Task: estimate the PBE result for C5Si7 (No. 156).
Answer: DOS within ~0.4 eV of EF 0.178 states/eV per atom